Simulation summary

| Formula | Space group | Theory | Density of electronic states g(E) within roughly 0.4 eV on either side of the Fermi level [states/eV per atom] |
|---|---|---|---|
| PdIn | #221 | DFT (PBEsol) | 0.367 |